DFT results

Compound & Case & Theory & Remark & Al 2p3/2 XPS binding energy referred to the vacuum level of the surface before adsorption and calibrated to a single measured peak [eV] \\
\hline
bare α-Al$_2$O$_3$ (0001) substrate & surface Al atom (bonded to 3 O, and to O of the adsorbate; 0.3 Å above the adsorbate-free surface's top heavy atom) beside intact adsorbed HCOOH, adsorbed at an areal density of 0.73/nm² & r²SCAN ΔSCF on r²SCAN+rVV10 geometries & its calibration, in a metal, may not carry over; at best metastable, as a reacted form is lower & 78.65 \\